Calculated properties

monoclinic hafnium oxide, tungsten–barium defect pair (W_Hf–Ba_Hf), charge -2, spin 1, about C1 symmetry, nucleus: Hf with 7 O at 2.04 to 2.24 Å, 3.35 Å from the atom with the most spin / HSE06 hybrid DFT / net spin on the atom (in its Voronoi cell) 0.005 electrons / net d spin on the atom (in its PAW sphere) 0.004 electrons
cassiterite (tin dioxide), fluorine–aluminum defect pair (F_O–Al_Sn), charge +1, spin 1/2, about Cs symmetry, nucleus: Sn with 6 O at 2.06 to 2.07 Å, 4.62 Å from the atom with the most spin / PBEsol on HSE06 geometries / net spin on the atom (in its Voronoi cell) -0.001 electrons
diamond cubic silicon, vanadium interstitial defect complexed with substitutional gold, charge 0, spin 1, about C3v symmetry, nucleus: Si with 4 Si at 2.35 to 2.36 Å, 8.22 Å from the atom with the most spin, mean of 3 alike / DD-PBE0 on HSE06 geometries / net spin on the atom (in its Voronoi cell) -0.014 electrons
zincblende gallium phosphide, vacancy–magnesium defect pair (Va_P–Mg_Ga), charge -3, spin 1/2, about Cs symmetry, nucleus: P with 4 Ga at 2.36 to 2.38 Å, 6.27 Å from the atom with the most spin, mean of 2 alike / HSE06 hybrid DFT / net spin on the atom (in its Voronoi cell) 0.018 electrons / net s spin on the atom (in its PAW sphere) 0.002 electrons / net p spin on the atom (in its PAW sphere) 0.010 electrons
HfZrO4 (space group Pc), C on O's site next to Y on Zr's site, polar orthorhombic phase, Hf and Zr in alternate (001) planes, charge +2, spin 1/2, on the O site with 2 Hf and 2 Zr at a mean 2.19 Å, about C1 symmetry, nucleus: Hf with 7 O at 2.03 to 2.27 Å, 3.23 Å from the atom with the most spin / PBEsol on HSE06 geometries / net spin on the atom (in its Voronoi cell) 0.014 electrons
alpha-quartz silica (space group P3₂21, #154), iridium interstitial defect, charge +2, spin 1/2, about C1 symmetry, nucleus: Ir with 5 O at 2.01 to 2.47 Å, part of the defect and with the most spin / r²SCAN on HSE06 geometries / net spin on the atom (in its Voronoi cell) 0.836 electrons
wurtzite gallium nitride (space group P6₃mc, #186), tungsten interstitial defect, charge +1, spin 1/2, about Cs symmetry, nucleus: W with 3 N at 1.81 to 2.16 Å and 4 Ga at 2.34 to 2.71 Å, part of the defect and with the most spin / r²SCAN on HSE06 geometries / net spin on the atom (in its Voronoi cell) 0.591 electrons
α-alumina, substitutional mercury impurity at the aluminum site, charge +2, spin 1/2, about C1 symmetry, nucleus: Hg with 6 O at 2.00 to 2.18 Å, part of the defect, 2.18 Å from the atom with the most spin / PBEsol on HSE06 geometries / net spin on the atom (in its Voronoi cell) 0.178 electrons
cubic yttrium oxide, silicon–silicon defect pair (Si_Y–Si_Y), charge +1, spin 1/2, on the Y site with 6 O at a mean 2.28 Å and the Y site with 6 O at a mean 2.28 Å, about C1 symmetry, nucleus: Si with 4 O at 1.66 to 1.69 Å, part of the defect, 3.78 Å from the atom with the most spin / PBEsol on HSE06 geometries (remark: this charge is never the stable one) / net spin on the atom (in its Voronoi cell) 0.005 electrons
4H-SiC (space group P63mc), N on C's site next to Si on C's site, 4H polytype, charge 0, spin 1/2, on the hexagonal site of C and the quasi-cubic site of C, about Cs symmetry, nucleus: Si with 3 C at 1.87 to 1.90 Å and 1 N at 1.88 Å, 2.78 Å from the atom with the most spin / DD-PBE0 on HSE06 geometries (remark: this charge is never the stable one) / net spin on the atom (in its Voronoi cell) 0.090 electrons
beta-gallium oxide, substitutional palladium impurity at the gallium site, charge 0, spin 1/2, on the Ga site with 6 O at a mean 2.00 Å, about C1 symmetry, nucleus: Pd with 6 O at 2.00 to 2.23 Å, part of the defect and with the most spin / r²SCAN on HSE06 geometries / net spin on the atom (in its Voronoi cell) 0.621 electrons
zinc-blende SiGe (space group F-43m), Ag on Si's site, an ordered alloy, charge 0, spin 1/2, about Cs symmetry, nucleus: Ge with 3 Si at 2.35 to 2.40 Å and 1 Ag at 2.51 Å, 4.02 Å from the atom with the most spin / r²SCAN on HSE06 geometries (remark: not the lowest state that a search found; not HSE06's ground state; may be spin-contaminated; sensitive to the k-mesh) / net spin on the atom (in its Voronoi cell) -0.196 electrons